Simulation summary

[r²SCAN] PrNi2Ge2 (116) surface (space group I4/mmm), spin-paired calculation: electron work function = 3.82 eV